Calculated properties

Co-Ni-Al compound CoNi2Al3 (P-3m1) / DFT-HSE06 / theoretical band gap 0.0 eV
Y-Pd compound YPd (Cmcm), ε = +2.4% along [010], all other strain components zero / MACE-MPA-0 (machine-learned potential) / lowest optical phonon at the zone centre (negative if imaginary) 84.54 cm⁻¹
ordered Sc0.75In0.25N (Cmmm) / MS1 / theoretical smallest direct gap 1.285 eV
Sc2S3 (C2/m), -0.75% uniaxial strain along [010] / DFT (LDA) / volume 20 Å³ per atom
LaPdGe2Si (I4mm) / HISS / elastic constant C33 158.9 GPa / elastic constant C44 62.81 GPa / Poisson's ratio (Hill average) 0.328 / longitudinal speed of sound in a polycrystal 4.776 km/s / transverse speed of sound in a polycrystal 2.417 km/s / elastic Debye temperature 300.9 K
Ag3VS3Se (R3m) / DFT-HSE06 / lowest optical phonon at the zone centre (negative if imaginary) 38.09 cm⁻¹
Zr-Mo-Zn compound ZrMoZn4 (F-43m) / DFT-PBEsol / resistivity at 300 K 41 μΩ cm
HfZr2GeO8 (I-42m) / DFT-r2SCAN / volume 11 Å³ per atom
Bi2Te3 (R3m) / DFT (LDA) (remark: doubtful: it includes the strain energy of another functional's geometry) / energy relative to the R-3m structure 17.16 meV/atom
V4C2SSe (P-6m2) / DFT-PBEsol / volume 11 Å³ per atom
lithium barium calcium arsenide Li2BaCaAs2 (P-3m1) / PET-OMat-S (machine-learned potential) / lowest optical phonon at the zone centre (negative if imaginary) 70.75 cm⁻¹
ordered Ga0.5Al0.5N (Pmmn), at 4 GPa / DFT-r2SCAN (remark: without LO-TO splitting) / highest zone-center phonon frequency 720 cm⁻¹